We ran DFT (r2SCAN) on Cu1 La4 Rh2 (Cm) and found that its electrons per atom (filled shells, Cu 3d) is 9.7 and its band centre from the Fermi level (filled shells, Cu 3d) is -3.26 eV.
When NH4Gd(C2O4)2·H2O (P2/c) is calculated with r²SCAN+rVV10, the electrons per atom (filled shells, N 2p) is 4.2, the band centre from the valence band top (filled shells, N 2p) is -7.25 eV, the electrons per atom (filled shells, H 1s) is 0.4, the band centre from the valence band top (filled shells, H 1s) is -7.33 eV, the electrons per atom (filled shells, Gd 5d) is 1.2 and the band centre from the valence band top (filled shells, Gd 5d) is -3.95 eV.
We ran DFT (r2SCAN) on Mo2 O9 Pr1 Sb1 (C2/c) and found that its electrons per atom (filled shells, Pr 5d) is 1.1, its band centre from the valence band top (filled shells, Pr 5d) is -3.32 eV, its electrons per atom (filled shells, Mo 4d) is 3.4, its band centre from the valence band top (filled shells, Mo 4d) is -4.20 eV, its electrons per atom (filled shells, Sb 5s) is 1.5 and its band centre from the valence band top (filled shells, Sb 5s) is -5.65 eV.
When Y4Si7 (C2/m) is calculated with DFT (r2SCAN), the electrons per atom (filled shells, Y 4d) is 2.3, the band centre from the Fermi level (filled shells, Y 4d) is -2.90 eV, the electrons per atom (filled shells, Si 3p) is 2.9 and the band centre from the Fermi level (filled shells, Si 3p) is -4.23 eV.
When W7Mo (R-3m) is calculated with DFT (r2SCAN), the electrons per atom (filled shells, W 5d) is 4.9, the band centre from the Fermi level (filled shells, W 5d) is -3.25 eV, the electrons per atom (filled shells, Mo 4d) is 5.2 and the band centre from the Fermi level (filled shells, Mo 4d) is -3.16 eV.
We ran r²SCAN+rVV10 on Pt4 Sb4 Sr3 (Immm) and found that its electrons per atom (filled shells, Pt 5d) is 9.3, its band centre from the Fermi level (filled shells, Pt 5d) is -3.31 eV, its electrons per atom (filled shells, Sb 5s) is 1.7, its band centre from the Fermi level (filled shells, Sb 5s) is -10.02 eV, its electrons per atom (filled shells, Sb 5p) is 3.8 and its band centre from the Fermi level (filled shells, Sb 5p) is -3.48 eV.
When Al6 Co1 Ga2 (P-62m) is calculated with DFT (r2SCAN), the electrons per atom (filled shells, Al 3p) is 2.0 and the band centre from the Fermi level (filled shells, Al 3p) is -4.33 eV.
We ran DFT (r2SCAN) on Ga1 Hf4 P1 (P4/mcc) and found that its electrons per atom (filled shells, P 3p) is 3.6 and its band centre from the Fermi level (filled shells, P 3p) is -4.60 eV.
We ran r²SCAN+rVV10 on As1 La2 N1 (P2/c) and found that its electrons per atom (filled shells, As 4p) is 3.8, its band centre from the valence band top (filled shells, As 4p) is -1.53 eV, its electrons per atom (filled shells, N 2p) is 3.9 and its band centre from the valence band top (filled shells, N 2p) is -2.16 eV.
When Ag1 Cu1 La3 (Cmcm) is calculated with DFT (r2SCAN), the electrons per atom (filled shells, La 5d) is 2.3, the band centre from the Fermi level (filled shells, La 5d) is -1.41 eV, the electrons per atom (filled shells, La 4f) is 0.1, the band centre from the Fermi level (filled shells, La 4f) is -1.11 eV, the electrons per atom (filled shells, Cu 3d) is 9.7 and the band centre from the Fermi level (filled shells, Cu 3d) is -2.87 eV.
When La2 Sn7 Y1 (Cmmm) is calculated with DFT (r2SCAN), the electrons per atom (filled shells, La 5d) is 2.3, the band centre from the Fermi level (filled shells, La 5d) is -2.02 eV, the electrons per atom (filled shells, La 4f) is 0.1, the band centre from the Fermi level (filled shells, La 4f) is -1.38 eV, the electrons per atom (filled shells, Y 4d) is 2.3 and the band centre from the Fermi level (filled shells, Y 4d) is -2.47 eV.
When Au3 La2 Mg1 Zn4 (P-4m2) is calculated with DFT (r2SCAN), the electrons per atom (filled shells, Zn 3d) is 10 and the band centre from the Fermi level (filled shells, Zn 3d) is -7.48 eV.
When O8 Pb1 Ra1 S2 (Pmc21) is calculated with DFT (r2SCAN), the electrons per atom (filled shells, O 2p) is 4.9 and the band centre from the valence band top (filled shells, O 2p) is -2.54 eV.
We ran DFT (r2SCAN) on Li3Tb2YSe6 (C2/m) and found that its electrons per atom (filled shells, Tb 5d) is 1.8, its electrons per atom (filled shells, Y 4d) is 1.8, its electrons per atom (filled shells, Se 4p) is 4.9 and its band centre from the valence band top (filled shells, Se 4p) is -1.86 eV.
We ran r²SCAN+rVV10 on Bi3CmS6 (P21/m) and found that its electrons per atom (filled shells, S 3p) is 4.7 and its band centre from the valence band top (filled shells, S 3p) is -2.37 eV.
We ran DFT (r2SCAN) on BaZn2Al2 (I4/mmm) and found that its electrons per atom (filled shells, Ba 5p) is 6.0, its band centre from the Fermi level (filled shells, Ba 5p) is -13.19 eV, its electrons per atom (filled shells, Zn 3d) is 10, its band centre from the Fermi level (filled shells, Zn 3d) is -7.29 eV, its electrons per atom (filled shells, Al 3p) is 3.0 and its band centre from the Fermi level (filled shells, Al 3p) is -2.09 eV.
When Co1 Zn1 Zr4 (P4/mcc) is calculated with DFT (r2SCAN), the electrons per atom (filled shells, Zr 4d) is 3.2, the band centre from the Fermi level (filled shells, Zr 4d) is -1.43 eV, the electrons per atom (filled shells, Co 3d) is 7.9, the band centre from the Fermi level (filled shells, Co 3d) is -1.98 eV, the electrons per atom (filled shells, Zn 3d) is 9.9 and the band centre from the Fermi level (filled shells, Zn 3d) is -7.29 eV.
We ran r²SCAN+U on F2 Mg1 Mn2 O8 P2 (P1) and found that its electrons per atom (filled shells, Mn 3d) is 4.8, its band centre from the valence band top (filled shells, Mn 3d) is -3.82 eV, its electrons per atom (filled shells, P 3p) is 1.0, its band centre from the valence band top (filled shells, P 3p) is -6.04 eV, its electrons per atom (filled shells, O 2p) is 5.1 and its band centre from the valence band top (filled shells, O 2p) is -3.81 eV.
We ran DFT (r2SCAN) on ZrTiO4 (zirconium titanate) (I41/a) and found that its electrons per atom (filled shells, Zr 4d) is 1.7, its band centre from the valence band top (filled shells, Zr 4d) is -3.43 eV, its electrons per atom (filled shells, Ti 3d) is 2.0, its band centre from the valence band top (filled shells, Ti 3d) is -3.03 eV, its electrons per atom (filled shells, O 2p) is 4.9 and its band centre from the valence band top (filled shells, O 2p) is -2.39 eV.
When Ag1 Bi3 La5 (P63/mcm) is calculated with r²SCAN+rVV10, the electrons per atom (filled shells, Bi 6s) is 1.6, the band centre from the Fermi level (filled shells, Bi 6s) is -10.88 eV, the electrons per atom (filled shells, Bi 6p) is 3.6 and the band centre from the Fermi level (filled shells, Bi 6p) is -2.45 eV.
When Cl2 F2 Hg1 Rb2 (I4/mmm) is calculated with r²SCAN+rVV10, the electrons per atom (filled shells, Rb 4p) is 6.0, the band centre from the valence band top (filled shells, Rb 4p) is -8.81 eV, the electrons per atom (filled shells, Hg 5d) is 9.9, the band centre from the valence band top (filled shells, Hg 5d) is -4.72 eV, the electrons per atom (filled shells, Cl 3p) is 5.7 and the band centre from the valence band top (filled shells, Cl 3p) is -1.52 eV.
We ran DFT (r2SCAN) on Cu6Zn8Ge (R-3) and found that its electrons per atom (filled shells, Ge 4p) is 3.6 and its band centre from the Fermi level (filled shells, Ge 4p) is -3.86 eV.
We ran r²SCAN+rVV10 on C21H17AsO (P21) and found that its electrons per atom (filled shells, As 4p) is 2.8, its band centre from the valence band top (filled shells, As 4p) is -2.65 eV, its electrons per atom (filled shells, O 2p) is 4.1 and its band centre from the valence band top (filled shells, O 2p) is -5.07 eV.
When Ba1 Ca1 Mn1 S3 (Cmcm) is calculated with r²SCAN+rVV10, the electrons per atom (filled shells, Ba 5p) is 6.0, the band centre from the valence band top (filled shells, Ba 5p) is -12.41 eV, the electrons per atom (filled shells, Mn 3d) is 5.4, the band centre from the valence band top (filled shells, Mn 3d) is -2.35 eV, the electrons per atom (filled shells, S 3p) is 5.3 and the band centre from the valence band top (filled shells, S 3p) is -2.10 eV.
We ran DFT (r2SCAN) on HfZrPd2Au2In2 (P-4m2) and found that its electrons per atom (filled shells, Au 5d) is 9.5, its band centre from the Fermi level (filled shells, Au 5d) is -5.47 eV, its electrons per atom (filled shells, In 5s) is 1.2, its band centre from the Fermi level (filled shells, In 5s) is -6.58 eV, its electrons per atom (filled shells, In 5p) is 2.5 and its band centre from the Fermi level (filled shells, In 5p) is -3.39 eV.
We ran r²SCAN+rVV10 on Ag3 Br6 Cl2 Os1 (C2/m) and found that its electrons per atom (filled shells, Ag 4d) is 9.8, its band centre from the Fermi level (filled shells, Ag 4d) is -2.76 eV, its electrons per atom (filled shells, Os 5d) is 6.2, its band centre from the Fermi level (filled shells, Os 5d) is -3.63 eV, its electrons per atom (filled shells, Br 4p) is 5.3 and its band centre from the Fermi level (filled shells, Br 4p) is -2.97 eV.
When Rb3Na3MgI8 (R-3m) is calculated with r²SCAN+rVV10, the electrons per atom (filled shells, Rb 4p) is 6.0, the band centre from the valence band top (filled shells, Rb 4p) is -9.72 eV, the electrons per atom (filled shells, I 5p) is 5.7 and the band centre from the valence band top (filled shells, I 5p) is -0.87 eV.
We ran DFT (r2SCAN) on Am1 Ba2 K3 O6 (C2/m) and found that its electrons per atom (filled shells, Am 5f) is 5.8, its band centre from the valence band top (filled shells, Am 5f) is -1.19 eV, its electrons per atom (filled shells, O 2p) is 5.1 and its band centre from the valence band top (filled shells, O 2p) is -1.94 eV.
We ran DFT (r2SCAN) on Ga7 In2 (P-31m) and found that its electrons per atom (filled shells, In 5s) is 1.1, its band centre from the Fermi level (filled shells, In 5s) is -5.00 eV, its electrons per atom (filled shells, In 5p) is 1.7, its band centre from the Fermi level (filled shells, In 5p) is -4.02 eV, its electrons per atom (filled shells, Ga 4s) is 1.2 and its band centre from the Fermi level (filled shells, Ga 4s) is -5.68 eV.
When Nb8 Pt1 S20 (C2/m) is calculated with r²SCAN+rVV10, the electrons per atom (filled shells, Pt 5d) is 8.5, the band centre from the Fermi level (filled shells, Pt 5d) is -3.54 eV, the electrons per atom (filled shells, Nb 4d) is 4.0, the electrons per atom (filled shells, S 3p) is 4.3 and the band centre from the Fermi level (filled shells, S 3p) is -3.55 eV.
When Bi2 Br1 S4 Sc1 (C2/m) is calculated with r²SCAN+rVV10, the electrons per atom (filled shells, Br 4p) is 5.5 and the band centre from the valence band top (filled shells, Br 4p) is -1.62 eV.
When Sc2 Y1 Zn6 (P6/mmm) is calculated with DFT (r2SCAN), the electrons per atom (filled shells, Y 4d) is 2.8, the band centre from the Fermi level (filled shells, Y 4d) is -2.11 eV, the electrons per atom (filled shells, Sc 3d) is 2.1, the band centre from the Fermi level (filled shells, Sc 3d) is -1.57 eV, the electrons per atom (filled shells, Zn 3d) is 9.9 and the band centre from the Fermi level (filled shells, Zn 3d) is -7.32 eV.